a shorted capacitor of tetragonal (P4mm) PbZr0.5Ti0.5O3 (001) between Rh(001) electrodes (17 cation planes thick, ending in PbO, ordered alloy, fcc Rh strained to fit the film, single domain) was studied in r2SCAN+rVV10 (remark: not checked against measurements), where its minimum in-plane principal strain applied to the electrode to match the film (positive for tension) equals -6.0 % and its max. principal electrode strain for lattice matching to the film (tensile > 0) equals -6.0 %.
a T-phase (P4mm) PbTiO₃ (001) layer between two grounded Rh (001) contacts (16 cation planes, lower termination TiO₂, upper termination PbO, face-centered cubic Rh epitaxially strained to the film, no intermixing, single domain) was studied in r2SCAN+rVV10 (remark: not checked against measurements), where its minimum in-plane principal strain applied to the electrode to match the film (positive for tension) equals 2.2 % and its max. principal electrode strain for lattice matching to the film (tensile > 0) equals 2.2 %.
a shorted capacitor of wurtzite Al0.86Sc0.14N (0001) between Ta(111) electrodes (8 cation planes thick, ordered alloy with zigzag chains of the rarer cation, bcc Ta strained to fit the film, abrupt single-domain model) was studied in r2SCAN+rVV10 (remark: not checked against measurements), where its minimum in-plane principal strain applied to the electrode to match the film (positive for tension) equals 3.7 % and its max. principal electrode strain for lattice matching to the film (tensile > 0) equals 4.0 %.